Cu2Pd10La in Fmmm | r²SCAN | mean La Bader volume: 19.8 Å^3 | mean Pd Bader volume: 16.4 Å^3 | mean Cu Bader volume: 11.5 Å^3
ScFeBa2O6 in Fm-3m | HSE | maximum absolute local magnetic moment on Fe (atomic-sphere integration): 2.74 μ_B
C28H30MnN4O8 in P-1 | r²SCAN+rVV10 shifted to the HSE06 gap | static refractive index n(0): 1.71 | optical dielectric constant: 2.92 | refractive index at a wavelength of 589 nm: 1.74 | long-wavelength birefringence: 0.310 | optical anisotropy Δn (589 nm): 0.340 | νd: 28
NaKCs2Te2 in Ibam | r²SCAN+rVV10 shifted to the HSE06 gap | refractive index na at 589 nm: 2.14 | index of refraction along b at a wavelength of 589 nm: 2.17 | refractive index for 589 nm light polarised parallel to the c-axis: 2.14
LuWO4 in P2/c | r²SCAN+U | shear modulus: 75.4 GPa | Young modulus: 198 GPa | Poisson's coefficient ν: 0.31 | mass per unit volume: 9.93 g/cm^3 | bulk modulus of elasticity: 173 GPa | elastic anisotropy index Aᵁ: 0.31
ScLuRb2S4 in P-3m1 | r²SCAN+rVV10 | electric field gradient Vzz at Rb: -8.91 ×10²¹ V/m² | rubidium electric field gradient (EFG) asymmetry parameter: 0.00 | modulus of the rubidium nuclear quadrupole coupling e²Qq/h: 28.8 MHz | highest NQR transition frequency for Rb: 14.4 MHz | electric field gradient Vzz at Lu: 2.49 ×10²¹ V/m² | lutetium electric field gradient (EFG) asymmetry parameter: 0.00
Pd2Ni6N in Fm-3m | r²SCAN | bare Drude plasma energy: 3.19 eV | −ε′/ε″ (633 nm): 0.41 | αs (opaque sample): 35 % | luminous transmittance of a 10 nm thick film: 21 % | average imaginary part of the interband relative permittivity (800–2500 nm): 53
SnAuRhNi in F-43m | r²SCAN | E_f: -0.12 eV per atom
Ba2SrPbS4 in Imma | r²SCAN+rVV10 shifted to the HSE06 gap | static refractive index n(0): 2.36 | optical dielectric constant: 5.55 | refractive index at a wavelength of 589 nm: 2.51 | long-wavelength birefringence: 0.024 | optical anisotropy Δn (589 nm): 0.035 | νd: 12
AuAgPd2Ca4 in R-3m | r²SCAN (remark: metallic, and in good metals electrons carry most of the heat) | K/μ: 2.39 | longitudinal elastic wave velocity (vl): 3.65 km s⁻¹ | transverse speed of sound: 1.89 km s⁻¹ | mean sound speed: 2.12 km s⁻¹ | Debye temperature θD: 222 K | minimum lattice contribution to the thermal conductivity: 0.51 W m-1 K-1
CmPtP in P-6m2 | r²SCAN | net magnetisation: 7.17 μB per formula unit | net magnetization: 1.40 T | spin polarization of the density of states at the Fermi level: 39 %
Y6GeAs2S3 in C2/m | r²SCAN | electric field gradient Vzz at Ge: 0.80 ×10²¹ V/m² | germanium electric field gradient (EFG) asymmetry parameter: 0.42 | modulus of the germanium nuclear quadrupole coupling e²Qq/h: 3.77 MHz | highest NQR transition frequency for Ge: 0.619 MHz | electric field gradient Vzz at As: 1.80 ×10²¹ V/m² | arsenic electric field gradient (EFG) asymmetry parameter: 0.19